First-principles data

crystal	space group	system	theory	remark	binding energy Eb of the defect pair (negative for attraction) [eV]
Co7PdMn4Ga4	Amm2	middle dopant pair	r²SCAN	doubtful: it includes the strain energy of another functional's geometry	-0.061
Pd7PtGe4Si4	Cm	close pair	r2SCAN+D3(BJ)	doubtful: it includes the strain energy of another functional's geometry	-0.066
InSn5Ge6Si4	P1	large pair separation	CHGNet 0.3.0 (machine-learned potential)	doubtful: it relaxed to a cell whose proportions differ from the given one's by over 8%	0.128
Ga5SnP2As2Sb2	Cm	large pair separation	r²SCAN	-	-0.157
Mo4Cr2S4AsSe7	Pm	short dopant–dopant distance	MACE-MPA-0 (machine-learned potential)	doubtful: it includes the strain energy of another functional's geometry	-0.352
Ge8Ru2AsP7	P1	far pair	GGA-PBEsol	doubtful: the reference from which the result counts may be unsound	0.031
Li3Tl12S2F13	P1	short dopant–dopant distance	HSE	doubtful: it includes the strain energy of another functional's geometry	-3.916
Pt4LiCu11	Amm2	close pair	HISS	doubtful: it includes the strain energy of another functional's geometry	0.047